Task: estimate the DD-r²SCAN result for a substitutional copper impurity at the lanthanum site (Cu_La) in hexagonal La2O3 (net spin 1 μB at charge -1 and 0 μB at charge -2) (remark: it has rearranged away from the named sites).
Answer: configuration coordinate displacement ΔQ for the -1/-2 transition 7.52 amu^½ Å and largest atom displacement on changing charge state, -1/-2 1.12 angstrom

Task: estimate the harmonic transition-state theory on optB88-vdW//rev-vdW-DF2 result for HCN* → CN* + H* on Rh(100) (remark: the same calculation in rev-vdW-DF2 missed its lab check on barriers).
Answer: 200 °C forward rate constant, log10(k/s⁻¹) 7.3, 300 °C forward rate constant, log10(k/s⁻¹) 8.4, 400 °C forward rate constant, log10(k/s⁻¹) 9.1, log10 of the site-normalized backward rate constant in s⁻¹ at unit coverages, 300 °C 6.3 and log10 of the reactive sticking probability at 300 °C 0.0

Q: What does DFT-HSE06 give for a hydrogen–yttrium defect pair (H_i–Y_Hf) in zircon-type HfSiO4 (charge -1, spin 1/2, about C1 symmetry, nucleus: O with 1 Si at 1.65 Å and 2 Hf at 2.13 to 2.20 Å, 2.11 Å from the atom with the most spin) (remark: this charge is never the stable one)?
A: The ¹⁷O isotropic hyperfine coupling constant is -33.0 MHz, the A_dip(¹⁷O) (A∥ = A_iso + 2A_dip) is -9.05 MHz, the ∫(ρ↑ − ρ↓) dV over the atom's Voronoi cell is 0.050 electrons, the s-orbital spin population in the atom's PAW sphere is 0.004 electrons and the integrated p spin density inside the atomic PAW sphere is 0.041 electrons.

Q: What does r²SCAN+rVV10 give for antipolar orthorhombic (Pbca) ZrO2 with Sn on 6.25% of the cation sites (clamped to the polar phase's (001) plane at +2% biaxial strain, in its own lowest orientation, one quasi-random Zr30Sn2O64 cell)?
A: The mean q_B(Sn) is 2.58 e, the mean q_B(Zr) is 2.69 e and the mean q_B(O) is -1.34 e.

Q: What does DD-r²SCAN give for a nitrogen–germanium defect pair (N_i–Ge_Ga) in GaN (in its lowest form at each charge) (remark: the pair may not be bound; not checked against measurements)?
A: The (+/2+) level relative to the valence band maximum is 1.39 eV, the pressure coefficient of the (+2/+1) charge transition level with respect to the valence band edge is -10 meV/GPa and the pressure coefficient of the (+2/+1) transition level relative to the conduction band, as depth below the CBM is 48 meV/GPa.

Task: estimate the DFT-HSE06 result for a vacancy–hafnium defect pair (Vac_O–Hf_Y) in C-type Y2O3 (in its lowest form at each charge) (remark: not checked against measurements).
Answer: formation enthalpy change ΔH_f of the defect (q = -1, E_F = E_VBM) at -1.5% hydrostatic volumetric strain -2 meV, formation enthalpy change ΔH_f of the defect (q = -1, E_F = E_VBM) at +1.5% hydrostatic volumetric strain -5 meV, change in defect formation energy at -2% biaxial strain in the (001) plane, most favorable orientation, charge state -1, Fermi level at the VBM -56 meV, change in defect formation energy at +2% biaxial strain in the (001) plane, most favorable orientation, charge state -1, Fermi level at the VBM -83 meV, E_form(ε = -1%) − E_form(ε = 0), uniaxial σ ∥ [110], q = -1, E_F = E_V, lowest-energy orientation -45 meV and E_form(ε = +1%) − E_form(ε = 0), uniaxial σ ∥ [110], q = -1, E_F = E_V, lowest-energy orientation -41 meV

Q: What does HSE06 on r²SCAN geometries give for an O atom (bonded to 3 In and 1 Ga; 2.36 Å from the defect) at an O vacancy holding two H (charge +2; as one H on metal and a hydroxyl; the missing O was bonded to 2 In and 1 Ga; nearest metals Ga at 1.9 Å, In at 2.2 Å, In at 2.2 Å, In at 3.4 Å and In at 3.7 Å) in amorphous indium gallium oxide with an atomic In:Ga ratio of 2:1 (remark: such values missed their lab check; a learned potential made the glass)?
A: The ¹⁷O QCC (C_Q) is 2.27 MHz.

Q: What does HSE06-D3//r²SCAN+rVV10 give for HBr adsorbate on α-quartz SiO2(0001) with 9.7 F atoms nm⁻² (coverage 0.70 per nm², intact) (remark: not checked against measurements)?
A: The adsorption energy (negative if bound) is -0.20 eV.

Q: What does r²SCAN+rVV10 give for the reaction Si-O + CH3OH → Si-OCH3 + H-O of one molecule with one Si-O bond in methylated silica glass (SiCOH) with equal numbers of methyl groups and Si atoms (simulation cell Si22C22O33H66) (at one 1.63 Å bond picked as typical, with the attacked Si bonded to 3 O and 1 C, and the leaving O to 2 Si at an angle of 130° to the bond) (remark: not checked against measurements; the glass is a bond-switching model)?
A: The reactant complex energy with respect to the isolated molecule and the empty glass is -0.49 eV.

Q: What does PBEsol on r²SCAN geometries give for solute Nb atoms in MoSi2 (space group I4/mmm) (rich limits set by the pure elements or spontaneous vacancies, ignoring other compounds) (remark: not checked against measurements; may not be converged with the cell's size; this route is in doubt)?
A: The Q_int (equilibrium, Mo-rich, from the most stable site) is 8.65 eV and the Q_int (equilibrium, Si-rich, from the most stable site) is 10.45 eV.

Task: estimate the r²SCAN+rVV10//rev-vdW-DF2 result for Si3H8* dissociation to SiH3SiHSiH3* and H* on the Ni/Si-terminated NiSi(111) surface at a preadsorbed Cl coverage of 6.9 nm⁻² (1.16 nm² cell) (remark: the same calculation in rev-vdW-DF2 missed its lab check on clean surfaces' barriers; an adsorbed state may be short-lived; no saddle was found on the path).
Answer: proposed-path barrier height above the adsorbed initial state 0.93 eV

Task: estimate the r²SCAN+rVV10 result for Sb substituting for Si at the coincidence interface of Si-terminated CoSi2(111) with two sheets of graphene (substituting on the most open Si site, one solute atom per 1.10 nm², matched at 3:7 surface cells, rotated by 10.9°, graphene strained by 0.1% and 0.1%) (remark: not checked against measurements; an idealized interface, with no sites tried inside the graphene).
Answer: segregation energy E_seg (zero: solute substituting in bulk CoSi2, negative: bound) -2.12 eV

Task: estimate the rev-vdW-DF2//r²SCAN+rVV10 result for the etch step (*Ge)(*Si)(*SiF)GeF + F(g) → (*Ge)(*Si)GeF2 + *SiF• (F• breaking the Ge-Si dimer bond, from the Ge side) on Si0.5Ge0.5(100) (2×1) reconstruction with one F on each atom of the dimers (at a site where one Ge atom starts bonded to F at 1.74, Si at 2.40, Si at 2.47, Ge at 2.44 Å, 1.22 nm² cell) (remark: r2SCAN+rVV10 missed its lab check on barriers; a barrierless path may exist; a lower path may exist; any barrier to the etchant's arrival is left out; its electronic state is in doubt; one random arrangement of the alloy; semilocal DFT tends to lower or remove radicals' barriers; the saddle covers only a later part of the step).
Answer: activation barrier relative to the initial state 0.31 eV and relative energy of the transition state, with the separated reactants as zero -3.07 eV

Task: estimate the rev-vdW-DF2 result for gaseous Ga2(C4H7O3)2(Me)4 in the saturated vapor over solid Ga2(C4H7O3)2(Me)4 (C4H7O3 has SMILES COC(=O)C(C)[O-]) (molecular crystal, space group P21, 2 formula units per primitive cell) (remark: this method missed its lab check on differences between like compounds; melting and decomposition are ignored; this method overstates metal-organics' vapor pressures, on average over tenfold; this functional's sublimation energies depend on the pseudopotentials).
Answer: mole fraction at T(P_vap = 1 Torr) 0.94

Task: estimate the LAK on r²SCAN geometries result for cubic BN (F-43m) with Ge at 1.56% of the B positions and a dopant density of 1.3 × 10²¹ /cm³ (periodic array of neutral dopants, at the undoped r2SCAN lattice, no spin-orbit coupling) (remark: the same calculation in HSE06 missed its lab check).
Answer: calculated change in E_g with doping (host-like valence edge to host-like conduction edge) -0.115 eV

Task: estimate the r²SCAN+rVV10 result for Mg-doped polar orthorhombic Hf0.5Zr0.5O2 (Pca2₁) with Mg on 6.25% of cation sites and charge-compensating vacancies on 3.12% of O sites ((111) film at +2% biaxial strain, one quasi-random Hf15Zr15Mg2O62 cell, uniform polarization reversal through the tetragonal structure) (remark: the tetragonal structure is distorted).
Answer: mean anion displacement between the two polarization states, relative to the cations 0.457 angstrom and effective charge per anion over the polarization reversal path -1.98 e

Q: What does DFT (LDA) give for Fe-substituted AlN in the rocksalt structure (Fe cation-site fraction 8.33%) (stress-free, one quasi-random Al44Fe4N48 cell) (remark: not checked against measurements; an electronic state is unsure)?
A: The unit-cell dimension a is 4.003 angstrom.

Q: What does PBE0-D3(BJ)//ωB97X-D3(BJ) give for the gas-phase protolysis SnCl2 + H2O2 → Sn(OOH)Cl + HCl?
A: The Δ_rH(298 K) is 55.8 kJ mol⁻¹.

Q: What does BEEF-vdW on rev-vdW-DF2 geometries give for an ordered monolayer of the thiol C6H6S (R-SH → RS* + ½ H2, R = phenyl) on clean Al(111) (4.15 molecules per nm², 2 per cell) (remark: this kind of calculation missed its lab check; such changes were mostly too negative; a thicker slab binds a little more weakly)?
A: The ΔΦ is -0.59 eV.

Q: What does PBEsol ΔSCF on r²SCAN+rVV10 geometries give for a C atom (in C11H19O2; bonded to H and 2 C) of reacted 2,2,6,6-tetramethyl-3,5-heptanedione (enol) (split into C11H19O2 (on Zr) and H (on O)) on surface-hydroxylated m-ZrO2(-111) (4.5 OH_br/nm²) (coverage 0.56 per nm²) (remark: not checked against measurements; other products may be lower)?
A: The core-level C 1s binding-energy shift (relative to C bonded to H and 2 C in gaseous Hthd) is -0.83 eV.

Task: estimate the rev-vdW-DF2 result for TSA/clean Pd(111) (coverage 0.95 per nm², reacted: split into Si3NH6 (on Pd) and 3 × H (on Pd), 3 Si-H bonds opened).
Answer: shortest Si(adsorbate)-Pd(surface) bond length 2.31 angstrom

Q: What does RPBE//rev-vdW-DF2 give for the surface reaction CCOH* → CCO* + H* over η2-CuAl(001) (Al/Cu termination, b < c < a setting) (remark: not checked against measurements)?
A: The Δ_rE for separately adsorbed species is -0.85 eV.

Q: What does optB86b-vdW on r²SCAN geometries give for vacancy-assisted gallium migration in WC (space group P-6m2) (on C's site, paired with a vacancy of C, rich limits set by the pure elements or spontaneous vacancies, ignoring other compounds) (remark: the same calculation in r2SCAN missed its lab check; diffusion in real samples may be far faster)?
A: The activation energy of diffusion with equilibrium vacancies, W-rich is 4.98 eV and the activation energy of diffusion with equilibrium vacancies, C-rich is 5.47 eV.

Q: What does DFT-r2SCAN give for anatase-phase TiO2 (space group I41/amd) with 1.56% of the O atoms replaced by H (9.1×10²⁰ cm⁻³) (periodic array of neutral dopants, at the undoped r2SCAN lattice, site symmetry mm2) (remark: not checked against measurements)?
A: The interatomic distance from H averaged over its first nearest neighbors (1NN) is 2.041 angstrom, the shortest bond length around H is 2.015 angstrom, the longest H nearest-neighbor bond length is 2.093 angstrom, the displacement of the H atom from its ideal lattice site is 0.02 angstrom and the average nearest-neighbor distance of the replaced atom in the undoped crystal is 1.951 angstrom.